According to HSE06, CsBrClF in Cm, no. 8 has a computed band gap of 4.19 eV.